Calculated properties

Si(100)-(2×1):H,NH2 with one of each on every dimer and all NH2 along the same edge of the row, Cl atom (bonded to 3 F, and to N of the surface) of intact adsorbed ClF3, coverage 0.85 per nm²
functional: r2SCAN ΔSCF on r2SCAN+rVV10 geometries
remark: not checked against measurements; at best metastable, as a reacted form is lower
initial-state part of the Cl 2p3/2 shift (relative to Cl bonded to 3 F in gaseous ClF3): -2.30 eV

half-monolayer (2×1) phase of O in triply coordinated sites on Mo(110), Cl atom (bonded to W; Cl-W 2.29 Å) of intact adsorbed WCl5, coverage 0.89 per nm²
functional: r2SCAN ΔSCF on r2SCAN+rVV10 geometries
remark: not checked against measurements; partly dissociated, with a bond stretched by over 18%; at best metastable, as a reacted form is lower
initial-state part of the Cl 2p3/2 shift (relative to Cl bonded to H in gaseous HCl, after adding the adsorbate-free surface's work function): -0.64 eV

bare Ir(111) slab, Cl atom (bonded to Ta) of intact adsorbed TaCl5, coverage 0.98 per nm²
functional: r2SCAN ΔSCF on r2SCAN+rVV10 geometries
remark: not checked against measurements
initial-state part of the Cl 2p3/2 shift (relative to Cl bonded to Ta in gaseous TaCl5, a mean over 5 such atoms, after adding the adsorbate-free surface's work function): -0.54 eV